Computed values

| Formula | Symmetry | Case | experiment | Method | Remark | Surface energy per unit area [J/m2] |
|---|---|---|---|---|---|---|
| NiPdSi2 (100) | Pmn21 | 6.8 Å film | - | GGA-PBEsol | - | 1.8 |
| L11 PtCu | R-3m | (11-20) surface, 6.8 Å film | - | PET-OMAD-S (machine-learned potential) | - | 2.1 |
| Ga | Cmce | (010) surface, 11.6 Å film | Ga (Cmce): mean surface energy = 0.77 J/m² (293 K) | CHGNet 0.3.0 (machine-learned potential) | - | 0.2 |
| anti-Ruddlesden–Popper Ca4As2O | I4/mmm | (100) surface, 11.2 Å film | - | WC | doubtful: it includes the strain energy of another functional's geometry | 1.1 |
| Al3Cu2Ni (10-10) | P-3m1 | 7.1 Å film | - | PET-OMat-S (machine-learned potential) | - | 1.3 |
| hexagonal lutetium(III) oxide (0001) | - | 17.2 Å film | - | GGA-PBE | doubtful: it includes the strain energy of another functional's geometry | 0.6 |
| L12 Pd3Ti (111) | Pm-3m | 6.7 Å film | - | SevenNet-l3i5 (machine-learned potential) | - | 1.2 |
| Te8Se (100) | C2 | 7.4 Å film | - | GGA-PBEsol | - | 0.2 |
| zirconium(IV) silicate (ZrSiO4) | I41/amd | (110)-oriented surface, 9.4 Å film | - | MACE-MPA-0+D3(BJ) (machine-learned potential) | - | 1.5 |
| PtIrO4 (100) | P-421m | 9.1 Å film | - | MACE-MPA-0 (machine-learned potential) | - | 1.4 |
| B4 magnesium selenide (11-20) | - | 4.2 Å film | - | PW91 | doubtful: it includes the strain energy of another functional's geometry | 0.4 |
| epsilon-Cu3Sn | Pmmn | (100) surface, 6.4 Å film | - | GGA-PBEsol | - | 1.1 |
| hafnium(III) nitride (HfN) | P63/mmc | (10-10)-oriented surface, 5.5 Å film | - | vdW-DF2 | doubtful: it includes the strain energy of another functional's geometry | 1.7 |
| SnSiO4 (010) | Cmmm | 12.9 Å film | - | GGA-PBEsol | - | 1.2 |
| CoNiSi4 | C2/m | (100) surface, 18.7 Å film | - | PET-OMAD-S (machine-learned potential) | - | 1.5 |
| CdZn2O3 | C2 | (100) surface, 15.3 Å film | - | GGA-PBE | - | 0.8 |
| titanium(IV) oxide-II (001) | - | 4.9 Å film | TiO2 (rutile, P42/mnm): mean surface energy = 2.2 J/m² (calorimetry) | GGA-PBEsol | - | 1.0 |
| ZnCd2SeTe2 (11-20) | P3m1 | 6.6 Å film | - | GGA-PBEsol | - | 0.3 |
| Pt2GeSi (010) | P21/m | 5.5 Å film | - | revPBE | doubtful: it includes the strain energy of another functional's geometry | 1.3 |
| ilmenite-type ZnSnO3 | R-3 | (0001) surface, 4.8 Å film | - | rigid-ion Morse (force field) | - | 0.8 |
| aluminum orthoniobate (AlNbO4) | Cmmm | (010)-oriented surface, 6.6 Å film | - | GGA-PBE | - | 0.2 |
| NiCoFe2 (110) | Pmmm | 6.2 Å film | - | GGA-PBE | - | 2.1 |
| Cd5S4Se (11-20) | R3m | 6.2 Å film | - | PET-OMat-S (machine-learned potential) | - | 0.4 |
| ZrO2 | P42/nmc | (100) surface, 5.4 Å film | ZrO2 (tetragonal, P42/nmc): mean surface energy = 0.9 J/m² (nanostructure, surface enthalpy, nanocrystalline samples, area from XRD crystallite size, oxide melt solution calorimetry) | SevenNet-l3i5 (machine-learned potential) | - | 1.5 |
| Ga2O3 | R-3 | (11-20) surface, 5.1 Å film | - | PBE+D3 | doubtful: it includes the strain energy of another functional's geometry | 1.2 |
| Al2NiLi (110) | Fm-3m | 6.2 Å film | - | PET-OMat-S (machine-learned potential) | - | 1.2 |
| gallium sesquiselenide (Ga2Se3) | R-3c | (0001)-oriented surface, 8.8 Å film | - | GGA-PBEsol | - | 0.0 |
| α-dilithium oxide (111) | - | 10.7 Å film | - | GGA-PBE | - | 0.5 |
| GaPd2 (001) | Pnma | 7.8 Å film | - | GGA-PBEsol | - | 1.7 |
| NbTaN2 (11-20) | P-6m2 | 10.3 Å film | - | GGA-PBE | doubtful: it includes the strain energy of another functional's geometry | 2.5 |
| Al4Mg (001) | C2/m | 6.2 Å film | - | PET-OMAD-S (machine-learned potential) | - | 1.2 |
| CaF2-type cobalt disilicide (110) | - | 7.6 Å film | - | GGA-PBE | - | 1.7 |